| Compound | Space group | Case | Theory | Remark | Result |
|---|---|---|---|---|---|
| Sc4Pd2Ag | R-3m | (0001) surface, 14.8 Å film | HSE06 | - | computed Eg 0.0 eV |
| RuCoAl2 | Cmmm, no. 65 | - | r2SCAN | - | bulk modulus 205 GPa |
| Y3PdIn2Al3 | P31m, no. 157 | neutral B_{i}, 27-atom cell | vdW-DF3-opt2 | - | DOS within ~0.4 eV of EF 0.390 states/eV per atom |
| Mg2STe(11-20) surface | R3m, no. 160 | 8.5 Å film | HSE06 | - | computed smallest direct gap 3.253 eV |
| CoAl6Ge2 | P31m, no. 157 | neutral Al_{Ge}, 27-atom cell, from the pure elements | LDA | doubtful: it includes the strain energy of another functional's geometry | energy of formation 0.3 eV |
| PdRh2Se4 | I41/amd, no. 141 | neutral V_{Pd}, 28-atom cell, from the pure elements | PBEsol | - | energy of formation 0.9 eV |
| InAl2AsSb2(010) surface | Imm2, no. 44 | 12.9 Å film | PET-OMat-S (machine-learned potential) | - | γ_surf 0.5 J/m2 |
| Y2Pd4GaSn3 | P-4m2, no. 115 | neutral V_{Y}, 30-atom cell, from the pure elements | HSE06 | doubtful: it includes the strain energy of another functional's geometry | energy of formation 3.8 eV |